With PET-OMat-S (machine-learned potential), we obtain for Hf5PtZn4 (#123) (remark: without LO-TO splitting) a highest optical phonon frequency at Γ of 165 cm^-1.

With PBEsol, we obtain for VW2Si6 (#21) (remark: without LO-TO splitting) a highest optical phonon frequency at Γ of 451 cm^-1.

Calculations on half-Heusler TiRhSb with BEEF-vdW (remark: without LO-TO splitting) yield a highest optical phonon frequency at Γ of 219 cm^-1.

Calculations on Pb2HgS2I2 (#12) with PET-MAD-S 1.6+D3(BJ) (machine-learned potential) (remark: without LO-TO splitting) yield a highest optical phonon frequency at Γ of 366 cm^-1.